{"formula": "bare Ru(0001) against SiOCH (modelled by methylated amorphous SiO2 with 2.8 Si-CH3 and 1.4 OH per nm²)", "case": "initial uptake of (ethylcyclopentadienyl)(pyrrolyl)ruthenium after the inhibitor (dimethylamino)trimethylsilane (100 Pa; a full layer wherever it stays), partial pressure of the precursor: 10 Pa", "xc": "transition-state theory on optB88-vdW//r²SCAN+rVV10 (no better than guessing on published processes)", "remark": "r2SCAN+rVV10 missed its lab check on sticking probabilities; first steps on ideal surfaces, not a film's selectivity; one patch of a glass that a learned potential made; the limits are for a further step that takes 1 s or no time; the slab may have a lower form; this approach missed its lab check on selectivity; uptake on Ru(0001) is rough; uptake on SiOCH is rough", "lower limit of log10 of the uptake-rate ratio Ru(0001)/SiOCH at 150 °C": 11.7, "lower limit of log10 of the uptake-rate ratio Ru(0001)/SiOCH at 250 °C": 8.4, "lower limit of log10 of the uptake-rate ratio Ru(0001)/SiOCH at 350 °C": 6.2, "upper bound on log10 of the uptake-rate ratio, Ru(0001) to SiOCH, at 150 °C": 13.1, "upper bound on log10 of the uptake-rate ratio, Ru(0001) to SiOCH, at 250 °C": 9.6, "upper bound on log10 of the uptake-rate ratio, Ru(0001) to SiOCH, at 350 °C": 7.3}